Calculated properties

formula  symmetry  system  functional  remark  K_0 [GPa]
CaIn4Sb2  C2/m, #12  -  r2SCAN  -  37
NaBaSF  P4/nmm, #129  -  PBEsol  -  43
Al4AsSb3  P3m1, #156  -  PET-OMat-S (machine-learned potential)  -  51
MnFe2Ru  I4/mmm, #139  -  r2SCAN  -  316
SrCa2Si  P4/mmm  -  HSE06  -  23
Ta3VC2Si2  Pm  -  SevenNet-l3i5 (machine-learned potential)  -  175
Al7PAs6  R3m  -  PET-OMat-S (machine-learned potential)  -  69
Zn3HgS3Te  Pmm2, #25  -  PET-MAD-S 1.6 (machine-learned potential)  -  63
VNi5  F-43m, #216  -  SevenNet-0 (machine-learned potential)  -  172
NbNi3Al4  Pm, #6  -  MACE-MPA-0 (machine-learned potential)  -  150
In5Ga2Sb7  I-4m2  -  PET-OMAD-S (machine-learned potential)  -  43
La3CAs  Pm-3m, #221  -  PET-MAD-S 1.6 (machine-learned potential)  -  68
Zr2Co2BiSb  P-4m2, #115  (1+1) SL  vdW-DF2  -  104
YCu3Al2  P6/mmm, #191  -  HSE06  -  100
LaScGe2O7  C2  -  SevenNet-0+D3(BJ) (machine-learned potential)  -  111
TiSi2-type RuAl2  -  -  LDA  -  189
K2SnNbO6  Fm-3m, #225  -  r2SCAN  -  165
Hf2Zr3Ga  P4/mmm  -  PBEsol  -  107
Hf2CuPdAl2  C2/m, #12  -  PBEsol  -  147
P4SeS  P-1  -  PET-MAD-S 1.6+D3(BJ) (machine-learned potential)  -  29
Mg2Ge2PN3  C2, #5  -  r2SCAN  -  125
Ba2Mg3Zn  R-3m  -  HSE06  -  23
Mn2FeZn  P4/mmm, #123  -  PBEsol  -  170
LiInO2  P3m1, #156  -  PET-OMAD-S (machine-learned potential)  -  102
Pd4SO3  I-42m  -  PET-OMAD-S (machine-learned potential)  -  147
RbKAu2Se2  P-3m1, #164  -  optPBE-vdW  -  33
CsTlO2  R3m, #160  -  PBEsol  -  77
ScTiCuGa  P4mm, #99  -  MACE-MPA-0 (machine-learned potential)  doubtful: it relaxed to a cell whose proportions differ from the given one's by over 8%  90
SnSiSe3  R-3  -  PBEsol  -  42
Cd2LaS3  P-3m1, #164  -  PBEsol  -  66
Nb2WMo  F-43m, #216  -  PET-OMAD-S (machine-learned potential)  -  210
Pt2BrCl5I2  Cm  -  r2SCAN+D3(BJ)  doubtful  28